Calculated properties

VMoPd6 in P63/mmc
functional: DFT (r2SCAN)
ρ: 10.98 g/cm^3
cohesion energy: 4.49 eV per atom
total density of states (TDOS) at E_F: 0.696 per eV per atom

Li3Mn2BeP3 in Imm2, orthorhombic
functional: r2SCAN+rVV10
ΔH_f: -0.6 eV per atom

Pb2PdI6 in P21/c, monoclinic
functional: r2SCAN+rVV10
magnetization M: 0.0 μB per atom

alpha-LiAlO2
functional: G0W0 with the Bethe-Salpeter equation (from r2SCAN)
lowest direct excitonic transition energy from G₀W₀ and the Bethe–Salpeter equation: 9.45 eV
calculated excitonic binding energy entering the optical bandgap: 0.76 eV

CuMoCl4 in P21/c
functional: r2SCAN+U+rVV10
magnetization M: 0.0 μB per atom

Pb(SCN)2 in C2/c, monoclinic
functional: r2SCAN+rVV10
ΔH_f: 0.0 eV per atom
expt.: formation enthalpy = 115.06 kJ/mol

LiMn2GaO6 in P31c, trigonal
functional: r2SCAN+U
magnetization M: 0.6 μB per atom

SrHF in P4/nmm, tetragonal
functional: DFT (r2SCAN)
ρ: 3.74 g/cm^3
cohesion energy: 4.07 eV per atom

MnFe2Se4 in I222, orthorhombic
functional: DFT (r2SCAN)
remark: the magnetic order is undecided
largest local moment: 4.13 μ_B
magnetisation μ_0M: 0.00 T

Sr2Ta3O9 in P4/mbm
functional: DFT (r2SCAN)
calculated E_g: 0.0 eV

Rb4Pb3P4S15 in P1, triclinic
functional: DFT (r2SCAN)
V/N: 29 Å³/atom

NaAg2CuF6 in Fm-3m
functional: DFT (r2SCAN)
calculated E_g^dir: 1.40 eV

Co2Pt in C2/c, monoclinic
functional: DFT (r2SCAN)
largest local moment: 2.07 μ_B
magnetisation μ_0M: 1.33 T
absolute DOS spin polarization at E_F: 67 %
ferromagnetic stabilization energy relative to the lowest competing magnetic order: 134 meV per magnetic atom

Sr3CTe in Pm-3m, cubic
functional: r2SCAN+rVV10
ΔH_f: -0.5 eV per atom

ZrNI in Pmmn, orthorhombic
functional: DFT (PBE)
calculated E_g: 1.3 eV

cubic TiS2 in Fd-3m
functional: DFT (PBE)
ΔH_f: -1.3 eV per atom
expt.: TiS2 (hexagonal, P-3m1): formation enthalpy = -407.1 kJ/mol, or -1.406 eV/atom (298 K)

Mg2ScAlSe5 in P-3m1, trigonal
functional: r2SCAN+rVV10
ρ: 4.18 g/cm^3
energy above the lowest-energy combination of other phases: 27 meV/atom
cohesion energy: 4.25 eV per atom

chalcopyrite ZnSiP2 in I-42d, tetragonal
functional: an optimally tuned hybrid (PBE-based)
tuned SR EXX fraction: 23.6 %
spread of the Wannier function used for tuning: 3.16 Å²

CsFeCrO4 in P63, hexagonal
functional: DFT (PBE)
largest local moment: 3.17 μ_B
magnetisation μ_0M: 0.27 T
absolute DOS spin polarization at E_F: 100 %
ferromagnetic stabilization energy relative to the lowest competing magnetic order: 55 meV per magnetic atom

PbMnO(BO3) in Pnma, orthorhombic
functional: r2SCAN+U
ΔH_f: -2.1 eV per atom

Cr3F8 in Immm, orthorhombic
functional: DFT (r2SCAN)
ρ: 3.64 g/cm^3
energy above the lowest-energy combination of other phases: 57 meV/atom
cohesion energy: 4.54 eV per atom

RbLuHfO4 in C2/m, monoclinic
functional: DFT (r2SCAN)
ΔH_f: -3.4 eV per atom

Cd3Ni2F12 in R3, rhombohedral
functional: r2SCAN+U
ΔH_f: -2.2 eV per atom

MoNiP2 in P63/mmc, hexagonal
functional: DFT (PBE)
magnetization M: 0.0 μB per atom